Crystal  Symmetry  System  Theory  Remark  Result
orthorhombic HfZr3N2  Cmmm  H_{i}^{0}, 24-atom simulation cell  r2SCAN  -  largest atomic shift in the host crystal 0.047 Å
Ta3V3Rh2  R32  -  N12  doubtful: the average over energy may be far from the value at the Fermi level itself, and can even change the other way  average DOS within approximately ±0.4 eV of the Fermi level 0.954 states/eV per atom